Task: estimate the PBEsol result for Ag2CuSbTe4 (I-42m).
Answer: cell volume per atom 30 Å3/atom